First-principles data

| Crystal | System | Method | Remark | Ionization energy without geometry relaxation [eV] | IE_ad [eV] | Electron affinity (vertical) [eV] | Adiabatic electron affinity Eea [eV] | VDE of the anion [eV] |
|---|---|---|---|---|---|---|---|---|
| gaseous SrBr2 | name: strontium dibromide | B2GP-PLYP-D3(BJ)//ωB97X-D3(BJ) | not checked against measurements | 9.60 | 8.74 | 1.02 | 1.19 | 1.31 |